Computed values

## AlH2(EtCp) adsorbed on Al/Ru-terminated RuAl(110)
rev-vdW-DF2 results
remark: an adsorbate's ring lies on the surface, and has nearly left its metal
shortest bond from adsorbate Al to surface Ru: 2.45 Å
shortest bond from adsorbate Al to surface Al: 2.56 Å
shortest bond from adsorbate C to surface Ru: 2.23 Å
shortest bond from adsorbate H to surface Ru: 1.70 Å
longest C-C bond length within the adsorbate: 1.54 Å
Al-C bond length within the adsorbate: 2.04 Å